V10NbW (space group C2/m), C2/m site ordering; PBEsol; computed energy gap 0.0 eV
In2Al5As4P3 (space group R3m); LDA; computed energy gap 0.8 eV